We ran r2SCAN on Ir7Ni (Fm-3m) and found that its average DOS within approximately ±0.2 eV of the Fermi level is 0.804 states/eV per atom, its spin polarization P close to the Fermi level is -9.11 % and its largest single-site spin moment (m_max) is 1.094 Bohr magnetons. We ran revTPSS on AgNbO3 (R-3) and found that its reciprocal of the direction-averaged inverse hole effective mass is 2.194 m_e. We ran r2SCAN on C10H8Br2F2Sb2Pt (P-1) and found that its calculated energy band gap is 0.4 eV. We ran HSE06 on WCl6 (P-31m) (with the lattice vectors of TcCl6) and found that its calculated min. direct gap is 2.268 eV. We ran PET-OMat-S+D3(BJ) (machine-learned potential) on Ga5Al3TeSe7 (P3m1) and found that its isotropic shear modulus μ (Hill approximation) is 15.76 GPa, its VRH Young's modulus is 40.15 GPa, its elastic stiffness coefficient c11 is 86.66 GPa, its elastic stiffness coefficient c12 is 25.08 GPa, its elastic stiffness coefficient c13 is 11.10 GPa and its elastic stiffness coefficient c33 is 32.93 GPa. When Mn2Ni3 (R-3m) is calculated with MEAM (force field), the minimum optical phonon frequency ω_min at the Γ point (imaginary modes negative) is 69.35 1/cm. When SrRh2Se6 (P-31m) is calculated with WC, the average DOS within approximately ±0.2 eV of the Fermi level is 0.423 states/eV per atom. When TaNiB (Cmcm) (at p = 2 GPa) is calculated with r2SCAN, the average DOS within approximately ±0.2 eV of the Fermi level is 0.322 states/eV per atom. When YGeTaO6 (P-31m) is calculated with SevenNet-l3i5 (machine-learned potential), the vt (polycrystal) is 3.106 km/s and the Debye temperature ΘD from the average sound velocity is 443.5 K. We ran PBEsol on LaAu4Al3 (P4/mmm) (with the lattice vectors of LaAu4Ga3) and found that its isotropic shear modulus μ (Hill approximation) is 26.45 GPa, its VRH Young's modulus is 73.24 GPa, its elastic stiffness coefficient c11 is 147.9 GPa, its elastic stiffness coefficient c12 is 59.02 GPa, its elastic stiffness coefficient c13 is 95.80 GPa and its elastic stiffness coefficient c33 is 174.6 GPa. When ScAgGa (P-62m) is calculated with SCAN, the average DOS within approximately ±0.2 eV of the Fermi level is 0.334 states/eV per atom. When Mn3Fe3Co2Ni2 (P4mm) ((001) biaxial strain, ε = -2.25%) is calculated with PBEsol (remark: doubtful), the volume per atom is 10 Å3/atom.